We ran r2SCAN ΔSCF on a Ta atom (bonded to 1 O at 2.08 Å, 5 N at 2.13 to 2.36 Å and 1 F at 2.18 Å; bonded to the added F; in the electrode's outer plane) at interstitial F (2.0 Å into the amorphous Al2O3 from the electrode's outer plane) in a stack of TaN(001)/amorphous Al2O3/TaN(001) with an excess of 4.8 O atoms nm⁻² (remark: atoms' shifts narrowly missed their lab check; one small model of the interface; the stack has a lower, rebuilt form) and found that its XPS binding-energy shift of Ta 4f from the same atom's defect-free value is 0.12 eV.